First-principles data

compound; space group; method; formation enthalpy [eV atom⁻¹]
Al2Mg3Si3N8; P21; r²SCAN+rVV10; -1.42